{"formula": "Hf2ZrC3", "sg": "P-3m1", "case": "(10-10)-oriented surface, 8.5 Å thick", "xc": "r2SCAN+rVV10", "mean density of states in a window of roughly ±0.2 eV centred on E_F [states/eV per atom]": 0.625}
{"formula": "RuPdGe2", "sg": "P21", "case": "(100)-oriented surface, 4.8 Å thick", "xc": "SevenNet-0 (machine-learned potential)", "specific surface energy [J m-2]": 0.73}
{"formula": "AgPt3Au2", "sg": "C2", "case": "(100)-oriented surface, 4.6 Å thick", "xc": "GGA-PBEsol", "theoretical band gap [eV]": 0.00}
{"formula": "CuAlCr4S8", "sg": "F-43m", "xc": "vdW-DF", "theoretical largest gap near E_F [eV]": 0.225, "theoretical ε(lowest unoccupied) − ε(highest occupied) [eV]": 0.225}
{"formula": "alpha-cadmium sulfate", "case": "Li_Cd center, substituted fraction x = 1/4", "xc": "PBE+D3(BJ)", "remark": "doubtful", "total spin moment per cell [Bohr magnetons]": 0.000, "highest spin magnetic moment among all atomic sites [Bohr magnetons]": 0.000}
{"formula": "ordered PbS0.8Se0.2", "sg": "C2/m", "case": "(100)-oriented surface, 12.3 Å thick", "xc": "PW91", "electron affinity (EA) [eV]": 3.84}
{"formula": "ordered SnSe0.75S1.25", "case": "two-dimensional structure", "xc": "GGA-PBE", "mean distance to the closest neighbouring atom [Å]": 2.636, "out-of-plane distance between the outermost atoms [Å]": 3.274, "unit-cell edge length a [Å]": 7.528, "lattice constant b [Å]": 13.02, "average nearest-neighbor distance around Se (CN = 3) [Å]": 2.721, "average nearest-neighbor distance around S (CN = 3) [Å]": 2.613}
{"formula": "TiTaSi4", "sg": "P21/m", "case": "(010) surface, 7.1 Å film", "xc": "LDA", "specific surface energy [J m-2]": 1.74}
{"formula": "SOD-magnesium oxide", "case": "(001)-oriented surface, 3.8 Å thick", "xc": "HSEsol", "theoretical band gap [eV]": 0.67, "lab value": "bulk MgO (rock-salt, Fm-3m): band gap = 8.0 eV (approximate value)"}
{"formula": "WGeSi", "sg": "I4mm", "case": "neutral W_Ge center, 27-atom cell, chemical potentials of the pure elements", "xc": "GGA-PBE", "remark": "doubtful: it includes the strain energy of another functional's geometry", "defect formation enthalpy ΔH_f [eV]": 2.78}
{"formula": "TaInSe2", "sg": "P-6m2", "xc": "GGA-PBEsol", "mean density of states in a window of roughly ±0.2 eV centred on E_F [states/eV per atom]": 0.380}
{"formula": "As4P3Br3", "case": "neutral V_As center (next to 1 As and 4 Br) in a sheet, supercell of 30 atoms", "xc": "LDA", "remark": "doubtful", "work function φ [eV]": 5.91}